DFT results

[r²SCAN+rVV10] glassy In2O3–ZnO–ZrO2–HfO2 (19 mol% In2O3, 35.7 mol% ZnO, 27.4 mol% ZrO2, 17.9 mol% HfO2) (remark: a learned potential made the glass): harmonic heat capacity (100 K) = 0.172 J/(g K), harmonic heat capacity (150 K) = 0.252 J/(g K), harmonic heat capacity (200 K) = 0.313 J/(g K), harmonic heat capacity (250 K) = 0.356 J/(g K), harmonic heat capacity (300 K) = 0.387 J/(g K), harmonic heat capacity (400 K) = 0.425 J/(g K)
[r²SCAN+rVV10] glassy HfO2–ZrO2–La2O3 (64.1 mol% HfO2, 25.4 mol% ZrO2, 10.5 mol% La2O3) (remark: a learned potential made the glass): harmonic heat capacity (100 K) = 0.135 J/(g K), harmonic heat capacity (150 K) = 0.199 J/(g K), harmonic heat capacity (200 K) = 0.248 J/(g K), harmonic heat capacity (250 K) = 0.284 J/(g K), harmonic heat capacity (300 K) = 0.310 J/(g K), harmonic heat capacity (400 K) = 0.342 J/(g K)
[r²SCAN+rVV10] glassy In2O3–MgO (69.5 mol% In2O3, 30.5 mol% MgO) (remark: a learned potential made the glass): harmonic heat capacity (500 K) = 0.453 J/(g K), harmonic heat capacity (600 K) = 0.465 J/(g K)
[r²SCAN+rVV10] amorphous Al84Zr16 oxide (remark: a learned potential made the glass): harmonic heat capacity (500 K) = 0.868 J/(g K), harmonic heat capacity (600 K) = 0.912 J/(g K)
[r²SCAN+rVV10] glassy Ga2O3–GeO2–WO3 (33.3 mol% Ga2O3, 40 mol% GeO2, 26.7 mol% WO3) (remark: a learned potential made the glass): harmonic heat capacity (100 K) = 0.189 J/(g K), harmonic heat capacity (150 K) = 0.273 J/(g K), harmonic heat capacity (200 K) = 0.337 J/(g K), harmonic heat capacity (250 K) = 0.387 J/(g K), harmonic heat capacity (300 K) = 0.426 J/(g K), harmonic heat capacity (400 K) = 0.479 J/(g K)
[r²SCAN+rVV10] glassy As37Se63 (at.%) (remark: a learned potential made the glass): harmonic heat capacity (500 K) = 0.316 J/(g K), harmonic heat capacity (600 K) = 0.318 J/(g K)
[r²SCAN+rVV10] glassy BaO–TeO2 (10 mol% BaO, 90 mol% TeO2) (remark: a learned potential made the glass): harmonic heat capacity (100 K) = 0.186 J/(g K), harmonic heat capacity (150 K) = 0.252 J/(g K), harmonic heat capacity (200 K) = 0.300 J/(g K), harmonic heat capacity (250 K) = 0.335 J/(g K), harmonic heat capacity (300 K) = 0.361 J/(g K), harmonic heat capacity (400 K) = 0.394 J/(g K)
[r2SCAN meta-GGA] melt-quenched amorphous Fe46Co13Hf10B31 (at.%) (remark: a learned potential made the glass): harmonic heat capacity (100 K) = 0.187 J/(g K), harmonic heat capacity (150 K) = 0.266 J/(g K), harmonic heat capacity (200 K) = 0.318 J/(g K), harmonic heat capacity (250 K) = 0.354 J/(g K), harmonic heat capacity (300 K) = 0.378 J/(g K), harmonic heat capacity (400 K) = 0.407 J/(g K)
[r2SCAN meta-GGA] melt-quenched amorphous Zr36Ir26Cu21Ta17 (at.%) (remark: a learned potential made the glass): harmonic heat capacity (100 K) = 0.142 J/(g K), harmonic heat capacity (150 K) = 0.168 J/(g K), harmonic heat capacity (200 K) = 0.180 J/(g K), harmonic heat capacity (250 K) = 0.185 J/(g K), harmonic heat capacity (300 K) = 0.189 J/(g K), harmonic heat capacity (400 K) = 0.192 J/(g K)
[r²SCAN+rVV10] glassy Ga17Sb27Te50Se6 (at.%) (remark: a learned potential made the glass): harmonic heat capacity (100 K) = 0.176 J/(g K), harmonic heat capacity (150 K) = 0.198 J/(g K), harmonic heat capacity (200 K) = 0.207 J/(g K), harmonic heat capacity (250 K) = 0.211 J/(g K), harmonic heat capacity (300 K) = 0.214 J/(g K), harmonic heat capacity (400 K) = 0.217 J/(g K)
[r²SCAN+rVV10] amorphous Sb19Se47S34 (remark: a learned potential made the glass): harmonic heat capacity (100 K) = 0.236 J/(g K), harmonic heat capacity (150 K) = 0.282 J/(g K), harmonic heat capacity (200 K) = 0.306 J/(g K), harmonic heat capacity (250 K) = 0.320 J/(g K), harmonic heat capacity (300 K) = 0.328 J/(g K), harmonic heat capacity (400 K) = 0.338 J/(g K)
[r²SCAN+rVV10] glassy Sb14Te86 (at.%) (remark: a learned potential made the glass): harmonic heat capacity (100 K) = 0.169 J/(g K), harmonic heat capacity (150 K) = 0.183 J/(g K), harmonic heat capacity (200 K) = 0.189 J/(g K), harmonic heat capacity (250 K) = 0.191 J/(g K), harmonic heat capacity (300 K) = 0.193 J/(g K), harmonic heat capacity (400 K) = 0.194 J/(g K)
[r²SCAN+rVV10] glassy 55SiO2·25Na2O·11CaO·8MgO·1Al2O3 (remark: a learned potential made the glass; the cells have voids): harmonic heat capacity (500 K) = 1.01 J/(g K), harmonic heat capacity (600 K) = 1.06 J/(g K)
[r²SCAN+rVV10] glassy Hf0.5Mg0.26Al0.24O0.65N0.65 (remark: a learned potential made the glass): harmonic heat capacity (500 K) = 0.413 J/(g K), harmonic heat capacity (600 K) = 0.429 J/(g K)
[r²SCAN+rVV10] glassy SiO2–ZnO–La2O3 (62.7 mol% SiO2, 29.2 mol% ZnO, 8.1 mol% La2O3) (remark: a learned potential made the glass): harmonic heat capacity (500 K) = 0.677 J/(g K), harmonic heat capacity (600 K) = 0.712 J/(g K)
[r²SCAN+rVV10] glassy Ga22Se78 (at.%) (remark: a learned potential made the glass): harmonic heat capacity (500 K) = 0.318 J/(g K), harmonic heat capacity (600 K) = 0.320 J/(g K)
[r²SCAN+rVV10] amorphous Zn67Sn33 oxide (remark: a learned potential made the glass): harmonic heat capacity (100 K) = 0.199 J/(g K), harmonic heat capacity (150 K) = 0.288 J/(g K), harmonic heat capacity (200 K) = 0.355 J/(g K), harmonic heat capacity (250 K) = 0.404 J/(g K), harmonic heat capacity (300 K) = 0.439 J/(g K), harmonic heat capacity (400 K) = 0.482 J/(g K)
[r2SCAN meta-GGA] glassy W36Si14N50 (at.%) (remark: a learned potential made the glass): harmonic heat capacity (100 K) = 0.104 J/(g K), harmonic heat capacity (150 K) = 0.149 J/(g K), harmonic heat capacity (200 K) = 0.186 J/(g K), harmonic heat capacity (250 K) = 0.214 J/(g K), harmonic heat capacity (300 K) = 0.236 J/(g K), harmonic heat capacity (400 K) = 0.265 J/(g K)
[r²SCAN+rVV10] glassy As23Se77 (at.%) (remark: a learned potential made the glass): harmonic heat capacity (500 K) = 0.314 J/(g K), harmonic heat capacity (600 K) = 0.316 J/(g K)
[r²SCAN+rVV10] glassy Al2O3–HfO2–Y2O3 (53.2 mol% Al2O3, 38.7 mol% HfO2, 8.1 mol% Y2O3) (remark: a learned potential made the glass): harmonic heat capacity (500 K) = 0.585 J/(g K), harmonic heat capacity (600 K) = 0.612 J/(g K)
[r²SCAN+rVV10] amorphous Si58Y28B14 oxynitride with 48% N (remark: a learned potential made the glass): harmonic heat capacity (100 K) = 0.199 J/(g K), harmonic heat capacity (150 K) = 0.320 J/(g K), harmonic heat capacity (200 K) = 0.423 J/(g K), harmonic heat capacity (250 K) = 0.510 J/(g K), harmonic heat capacity (300 K) = 0.581 J/(g K), harmonic heat capacity (400 K) = 0.686 J/(g K)
[r²SCAN+rVV10] amorphous Zr54La31Hf15 oxide (remark: a learned potential made the glass): harmonic heat capacity (500 K) = 0.434 J/(g K), harmonic heat capacity (600 K) = 0.446 J/(g K)
[r²SCAN+rVV10] glassy B43C28N29 (at.%, mass density 3.231 g cm⁻³) (remark: a learned potential made the glass; the glass is under strong stress): harmonic heat capacity (100 K) = 0.0690 J/(g K), harmonic heat capacity (150 K) = 0.198 J/(g K), harmonic heat capacity (200 K) = 0.371 J/(g K), harmonic heat capacity (250 K) = 0.561 J/(g K), harmonic heat capacity (300 K) = 0.747 J/(g K), harmonic heat capacity (400 K) = 1.07 J/(g K)
[r²SCAN+rVV10] glassy Ge23As29Se24S24 (at.%) (remark: a learned potential made the glass): harmonic heat capacity (500 K) = 0.372 J/(g K), harmonic heat capacity (600 K) = 0.375 J/(g K)